Computed values

At the DFT (r2SCAN) level, Ta at the Σ13 (510)[001] symmetric tilt grain boundary in fcc Cu (one solute atom per 0.98 nm²) (remark: this method missed its lab check) shows an E_seg,min (from a bulk Cu substitutional site, negative if bound) of -1.10 eV.